Calculated properties

1. orthorhombic Hf₂Se₃S [Pmn2₁], at 600 K: r²SCAN+rVV10 lattice thermal conductivity (a) 5.1 W/(m K), lattice thermal conductivity (b) 4.4 W/(m K), lattice thermal conductivity (c) 0.75 W/(m K)
2. rhombohedral Er₆CsCI₁₂ [R3̄], at 300 K: r²SCAN+rVV10 lattice thermal conductivity 0.53 W/(m K), isotopically pure lattice thermal conductivity 0.53 W/(m K), lattice thermal conductivity in 100 nm grains 0.43 W/(m K), lattice thermal diffusivity 0.47 mm²/s, isochoric heat capacity 1.14 MJ/(m³ K), heat capacity weighted anharmonic linewidth percent of frequency 2.8
3. orthorhombic NbTaZnO₆ [P2₁2₁2], at 600 K: r2SCAN lattice thermal conductivity (a) 2.9 W/(m K), lattice thermal conductivity (b) 1.9 W/(m K), lattice thermal conductivity (c) 2.0 W/(m K)
4. Cr4OF11 [C2], at 600 K: r²SCAN+U lattice thermal conductivity (a) 7.7 W/(m K), lattice thermal conductivity (b) 6.0 W/(m K), lattice thermal conductivity (c) 5.6 W/(m K)
5. orthorhombic ScFeMgO₄ [Imma], at 600 K: r²SCAN+U lattice thermal conductivity 11 W/(m K), isotopically pure lattice thermal conductivity 11 W/(m K), lattice thermal conductivity in 100 nm grains 6.9 W/(m K), lattice thermal diffusivity 3.2 mm²/s, isochoric heat capacity 3.44 MJ/(m³ K), heat capacity weighted anharmonic linewidth percent of frequency 2.4
6. Sm2TiO5 [Pnma], at 600 K: r2SCAN lattice thermal conductivity (a) 2.8 W/(m K), lattice thermal conductivity (b) 5.0 W/(m K), lattice thermal conductivity (c) 3.0 W/(m K)
7. rhombohedral Rh₃InSr₂O₈ [R3m], at 600 K: r2SCAN lattice thermal conductivity (a) 2.0 W/(m K), lattice thermal conductivity (b) 2.0 W/(m K), lattice thermal conductivity (c) 0.83 W/(m K)
8. monoclinic PSe [C2/m], at 300 K: r²SCAN+rVV10 lattice thermal conductivity 5.1 W/(m K), isotopically pure lattice thermal conductivity 5.3 W/(m K), lattice thermal conductivity in 100 nm grains 4.0 W/(m K), lattice thermal diffusivity 3.4 mm²/s, isochoric heat capacity 1.48 MJ/(m³ K), heat capacity weighted anharmonic linewidth percent of frequency 1.6
9. monoclinic Al₃Mo [C2/m], at 600 K: r2SCAN (remark: metallic, and in good metals electrons carry most of the heat; the lattice part leaves out scattering by electrons, so may be too high) lattice thermal conductivity 5.7 W/(m K), isotopically pure lattice thermal conductivity 5.8 W/(m K), lattice thermal conductivity in 100 nm grains 4.6 W/(m K), lattice thermal diffusivity 2.2 mm²/s, isochoric heat capacity 2.66 MJ/(m³ K), heat capacity weighted anharmonic linewidth percent of frequency 1.5
10. orthorhombic CrIn₂TeO₈ [Cmmm], at 600 K: r2SCAN lattice thermal conductivity (a) 9.7 W/(m K), lattice thermal conductivity (b) 5.6 W/(m K), lattice thermal conductivity (c) 9.8 W/(m K)
11. monoclinic Mn₃Hg₂O₈ [C2/m], at 600 K: r²SCAN+U lattice thermal conductivity (a) 2.4 W/(m K), lattice thermal conductivity (b) 2.7 W/(m K), lattice thermal conductivity (c) 3.8 W/(m K)
12. orthorhombic Sr₂Si₂O₅(OH)₂·H₂O [Fdd2], at 300 K: r2SCAN lattice thermal conductivity (a) 1.9 W/(m K), lattice thermal conductivity (b) 1.5 W/(m K), lattice thermal conductivity (c) 1.8 W/(m K)
13. monoclinic GaInAu₂O₆ [C2/c], at 300 K: r2SCAN lattice thermal conductivity (a) 4.5 W/(m K), lattice thermal conductivity (b) 4.2 W/(m K), lattice thermal conductivity (c) 2.3 W/(m K)
14. calcium metagermanate wollastonite [P1̄], at 300 K: r2SCAN lattice thermal conductivity (a) 2.9 W/(m K), lattice thermal conductivity (b) 2.9 W/(m K), lattice thermal conductivity (c) 2.4 W/(m K)
15. YSc(BO3)2 [R-3], at 300 K: r2SCAN lattice thermal conductivity (a) 9.3 W/(m K), lattice thermal conductivity (b) 9.3 W/(m K), lattice thermal conductivity (c) 7.6 W/(m K)
16. In2MoSbO8 [Cmmm], at 300 K: r²SCAN+U lattice thermal conductivity 24 W/(m K), isotopically pure lattice thermal conductivity 24 W/(m K), lattice thermal conductivity in 100 nm grains 14 W/(m K), lattice thermal diffusivity 9.4 mm²/s, isochoric heat capacity 2.56 MJ/(m³ K), heat capacity weighted anharmonic linewidth percent of frequency 1.2
17. triclinic MnP₂O₇ [P1̄], at 600 K: r²SCAN+U lattice thermal conductivity (a) 5.1 W/(m K), lattice thermal conductivity (b) 4.0 W/(m K), lattice thermal conductivity (c) 3.2 W/(m K)
18. tetragonal In₂SbAs [P4̄m2], at 300 K: r²SCAN+rVV10 lattice thermal conductivity (a) 13 W/(m K), lattice thermal conductivity (b) 13 W/(m K), lattice thermal conductivity (c) 12 W/(m K)
19. hexagonal lanthanum chloride, at 600 K: r²SCAN+rVV10 lattice thermal conductivity 1.4 W/(m K), isotopically pure lattice thermal conductivity 1.4 W/(m K), lattice thermal conductivity in 100 nm grains 1.2 W/(m K), lattice thermal diffusivity 0.90 mm²/s, isochoric heat capacity 1.55 MJ/(m³ K), heat capacity weighted anharmonic linewidth percent of frequency 4.7
20. monoclinic ZnCu₂SiTeS₃ [Cm], at 600 K: r2SCAN lattice thermal conductivity (a) 3.0 W/(m K), lattice thermal conductivity (b) 2.4 W/(m K), lattice thermal conductivity (c) 2.7 W/(m K)
21. Nd2TeS2 [P-3m1], at 600 K: r²SCAN+rVV10 lattice thermal conductivity 1.9 W/(m K), isotopically pure lattice thermal conductivity 1.9 W/(m K), lattice thermal conductivity in 100 nm grains 1.5 W/(m K), lattice thermal diffusivity 1.3 mm²/s, isochoric heat capacity 1.42 MJ/(m³ K), heat capacity weighted anharmonic linewidth percent of frequency 3.2
22. monoclinic zinc molybdate [P2/c], at 600 K: r2SCAN lattice thermal conductivity (a) 2.2 W/(m K), lattice thermal conductivity (b) 1.3 W/(m K), lattice thermal conductivity (c) 3.0 W/(m K)
23. orthorhombic barium metatantalate [Pbam], at 600 K: r2SCAN lattice thermal conductivity 2.7 W/(m K), isotopically pure lattice thermal conductivity 2.7 W/(m K), lattice thermal conductivity in 100 nm grains 2.5 W/(m K), lattice thermal diffusivity 0.97 mm²/s, isochoric heat capacity 2.77 MJ/(m³ K), heat capacity weighted anharmonic linewidth percent of frequency 6.2
24. triclinic V₂TaTiO₆ [P1], at 600 K: r²SCAN+U lattice thermal conductivity 5.7 W/(m K), isotopically pure lattice thermal conductivity 5.7 W/(m K), lattice thermal conductivity in 100 nm grains 3.9 W/(m K), lattice thermal diffusivity 1.6 mm²/s, isochoric heat capacity 3.49 MJ/(m³ K), heat capacity weighted anharmonic linewidth percent of frequency 3.1